First-principles data

Al2CuRh4Ni (P4/mmm) by r2SCAN meta-GGA -> Al 3p orbital occupancy per atom 2.1, centroid of the occupied Al 3p PDOS (E_F = 0) -3.80 eV
TlZr3S (Cmcm) by r2SCAN meta-GGA -> S 3p orbital occupancy per atom 4.3, centroid of the occupied S 3p PDOS (E_F = 0) -6.04 eV
La8RhIn3 (P63mc) by r2SCAN meta-GGA -> La 5d orbital occupancy per atom 2.2, centroid of the occupied La 5d PDOS (E_F = 0) -1.50 eV, La 4f orbital occupancy per atom 0.1, centroid of the occupied La 4f PDOS (E_F = 0) -1.24 eV, Rh 4d orbital occupancy per atom 8.2, centroid of the occupied Rh 4d PDOS (E_F = 0) -2.81 eV
Ru6CrSc5 (Immm) by r2SCAN meta-GGA -> Sc 3d orbital occupancy per atom 1.8, centroid of the occupied Sc 3d PDOS (E_F = 0) -1.95 eV, Cr 3d orbital occupancy per atom 4.9, centroid of the occupied Cr 3d PDOS (E_F = 0) -2.15 eV, Ru 4d orbital occupancy per atom 7.5, centroid of the occupied Ru 4d PDOS (E_F = 0) -1.92 eV
TiNiSi-type SnPtLa by r2SCAN meta-GGA -> La 5d orbital occupancy per atom 2.1, centroid of the occupied La 5d PDOS (E_F = 0) -2.49 eV, La 4f orbital occupancy per atom 0.2, centroid of the occupied La 4f PDOS (E_F = 0) -1.84 eV, Pt 5d orbital occupancy per atom 9.0, centroid of the occupied Pt 5d PDOS (E_F = 0) -3.28 eV
Mn3Pd4Zn (I4/mmm) by r2SCAN meta-GGA -> Mn 3d orbital occupancy per atom 5.4, centroid of the occupied Mn 3d PDOS (E_F = 0) -3.75 eV, Pd 4d orbital occupancy per atom 9.4, centroid of the occupied Pd 4d PDOS (E_F = 0) -3.68 eV, Zn 3d orbital occupancy per atom 10, centroid of the occupied Zn 3d PDOS (E_F = 0) -7.66 eV
Li8Ce7Ge10 (Cmmm) by r2SCAN meta-GGA -> Ce 5d orbital occupancy per atom 2.2, centroid of the occupied Ce 5d PDOS (E_F = 0) -1.97 eV, Ce 4f orbital occupancy per atom 1.1, centroid of the occupied Ce 4f PDOS (E_F = 0) -0.23 eV, Ge 4s orbital occupancy per atom 1.4, centroid of the occupied Ge 4s PDOS (E_F = 0) -7.93 eV
9R-IrBaO3 (R-3m) by r2SCAN meta-GGA -> Ba 5p orbital occupancy per atom 5.9, centroid of the occupied Ba 5p PDOS (E_F = 0) -12.45 eV, Ir 5d orbital occupancy per atom 6.7, centroid of the occupied Ir 5d PDOS (E_F = 0) -4.23 eV, O 2p orbital occupancy per atom 5.0, centroid of the occupied O 2p PDOS (E_F = 0) -4.29 eV
half-Heusler NiTmSb by r2SCAN meta-GGA -> Sb 5p orbital occupancy per atom 3.7, occupied Sb 5p band centre relative to the VBM -3.47 eV
La7Ni2S2 (Imm2) by r2SCAN meta-GGA -> S 3p orbital occupancy per atom 4.6, centroid of the occupied S 3p PDOS (E_F = 0) -4.43 eV
BaLuCuFeO5 (P4mm) by r2SCAN+U -> Cu 3d orbital occupancy per atom 9.2, occupied Cu 3d band centre relative to the VBM -3.79 eV, Fe 3d orbital occupancy per atom 5.7, occupied Fe 3d band centre relative to the VBM -5.57 eV, O 2p orbital occupancy per atom 5.2, occupied O 2p band centre relative to the VBM -2.80 eV
Ga2La2Te (R-3m) by r2SCAN+rVV10 -> La 5d orbital occupancy per atom 2.1, La 4f orbital occupancy per atom 0.1, centroid of the occupied La 4f PDOS (E_F = 0) -1.88 eV, Ga 4s orbital occupancy per atom 1.0, centroid of the occupied Ga 4s PDOS (E_F = 0) -6.41 eV, Ga 4p orbital occupancy per atom 2.2
GaPd9Hf2 (P4/mmm) by r2SCAN meta-GGA -> Ga 4p orbital occupancy per atom 1.9, centroid of the occupied Ga 4p PDOS (E_F = 0) -3.85 eV
AgErSe2 (P2_12_12_1) by r2SCAN meta-GGA -> Ag 4d orbital occupancy per atom 9.8, occupied Ag 4d band centre relative to the VBM -3.60 eV, Er 5d orbital occupancy per atom 1.8, Se 4p orbital occupancy per atom 4.8, occupied Se 4p band centre relative to the VBM -2.75 eV
NaCo(SO4)F·2H2O (P21/m) by r2SCAN+U -> O 2p orbital occupancy per atom 5.0, occupied O 2p band centre relative to the VBM -3.98 eV, F 2p orbital occupancy per atom 5.8, occupied F 2p band centre relative to the VBM -3.72 eV
Ca2As (I4/mmm) by r2SCAN+rVV10 -> As 4s orbital occupancy per atom 1.8, centroid of the occupied As 4s PDOS (E_F = 0) -10.69 eV, As 4p orbital occupancy per atom 5.0, centroid of the occupied As 4p PDOS (E_F = 0) -2.63 eV
TaInMg2N4 (I-42m) by r2SCAN meta-GGA -> N 2p orbital occupancy per atom 4.5, occupied N 2p band centre relative to the VBM -1.73 eV
YbLaSe3 (Cmcm) by r2SCAN+rVV10 -> La 5d orbital occupancy per atom 1.8, La 4f orbital occupancy per atom 0.2, centroid of the occupied La 4f PDOS (E_F = 0) -1.35 eV, Yb 5d orbital occupancy per atom 2.0, Yb 4f orbital occupancy per atom 13.3, centroid of the occupied Yb 4f PDOS (E_F = 0) -1.45 eV
Co2Fe8Ge (C2/m) by r2SCAN meta-GGA -> Ge 4p orbital occupancy per atom 3.3, centroid of the occupied Ge 4p PDOS (E_F = 0) -4.61 eV
Ag2Cs2Se3 (C2/c) by r2SCAN+rVV10 -> Cs 5p orbital occupancy per atom 6.0, occupied Cs 5p band centre relative to the VBM -9.20 eV, Ag 4d orbital occupancy per atom 9.8, occupied Ag 4d band centre relative to the VBM -4.09 eV, Se 4p orbital occupancy per atom 4.8, occupied Se 4p band centre relative to the VBM -2.70 eV
CuPt5Ni2Y2 (P4/mbm) by r2SCAN meta-GGA -> Y 4d orbital occupancy per atom 2.1, centroid of the occupied Y 4d PDOS (E_F = 0) -3.37 eV, Ni 3d orbital occupancy per atom 8.8, centroid of the occupied Ni 3d PDOS (E_F = 0) -1.91 eV, Pt 5d orbital occupancy per atom 9.0, centroid of the occupied Pt 5d PDOS (E_F = 0) -3.44 eV
PtNi2Ta (I-4m2) by r2SCAN meta-GGA -> Ta 5d orbital occupancy per atom 4.0, centroid of the occupied Ta 5d PDOS (E_F = 0) -3.51 eV, Ni 3d orbital occupancy per atom 8.8, centroid of the occupied Ni 3d PDOS (E_F = 0) -1.97 eV, Pt 5d orbital occupancy per atom 8.9, centroid of the occupied Pt 5d PDOS (E_F = 0) -4.46 eV
Y6As3TeSe2 (C2/m) by r2SCAN+rVV10 -> Y 4d orbital occupancy per atom 2.1, As 4s orbital occupancy per atom 1.5, centroid of the occupied As 4s PDOS (E_F = 0) -11.49 eV, As 4p orbital occupancy per atom 3.9, centroid of the occupied As 4p PDOS (E_F = 0) -3.38 eV, Te 5s orbital occupancy per atom 1.6
WRh2Ir (Amm2) by r2SCAN meta-GGA -> W 5d orbital occupancy per atom 4.8, centroid of the occupied W 5d PDOS (E_F = 0) -3.74 eV, Rh 4d orbital occupancy per atom 8.2, centroid of the occupied Rh 4d PDOS (E_F = 0) -3.56 eV, Ir 5d orbital occupancy per atom 7.8, centroid of the occupied Ir 5d PDOS (E_F = 0) -3.99 eV